Calculated properties

When the (010) surface of GeSiO4 (P21/c) (8.7 Å film) is calculated with DFT-PBE, the computed energy gap is 2.80 eV. As measured, LiTaO3 (R3c) has a band gap of 4.7 eV. We ran DFT-PBEsol on LiTaO3 (R-3c) and found that its computed energy gap is 3.23 eV.